r2SCAN predicts that a Zn atom (bonded to 5 O; to 4 O without the defect; 2.56 Å from the defect) at interstitial H (charge +1; as a hydroxyl; nearest metals Zn at 2.2 Å, Ga at 2.4 Å, Zn at 2.6 Å, Zn at 2.7 Å and In at 2.7 Å) in amorphous InGaZnO4 generated with a cooling rate of 270 K/ps (remark: such values missed their lab check; a learned potential made the glass) has a quadrupole coupling C_Q of ⁶⁷Zn of 11.8 MHz and a field-gradient asymmetry η of 0.44.